| formula | system | theory | remark | result |
|---|---|---|---|---|
| bond scission of adsorbed AlH$_2$F that gives AlHF* and H* on ruthenium (0001) | - | r²SCAN+rVV10//rev-vdW-DF2 | the same calculation in rev-vdW-DF2 missed its lab check | E$_{TS}$ − E$_{IS}$, with the adsorbed reactant as initial state 0.08 eV; saddle-point energy with respect to the gaseous reactant -3.94 eV |
| reaction MoCp(CO)2* → Mo(CO)2* + (Cp)* on Mo(110) | - | rev-vdW-DF2 | this method missed its lab check; a much lower path may exist; DFT didn't follow the whole path | E$_{TS}$ − E$_{IS}$, with the adsorbed reactant as initial state 1.70 eV |
| CH$_2$NH* decomposition to CHNH* + H* on the Si termination of C49-TiSi$_2$(021) in the a < c < b cell setting | - | optB88-vdW//rev-vdW-DF2 | the same calculation in rev-vdW-DF2 missed its lab check; the surface itself rearranges | E$_{TS}$ − E$_{IS}$, with the adsorbed reactant as initial state 0.89 eV |
| *RhCl(PF₃)₂ → *Rh(PF₃)₂ + *Cl on CH₃*-precovered Rh(111), 6.4 CH₃* nm⁻² | supercell area of 1.57 nm² | optB88-vdW//rev-vdW-DF2 | the same calculation in rev-vdW-DF2 missed its lab check on clean surfaces' barriers; the saddle has no imaginary mode on a rigid slab | E$_{TS}$ − E$_{IS}$, with the adsorbed reactant as initial state 0.33 eV; saddle-point energy with respect to the gaseous reactant -2.79 eV; transition-state energy relative to that on the clean surface, both referenced to the gas phase 0.55 eV |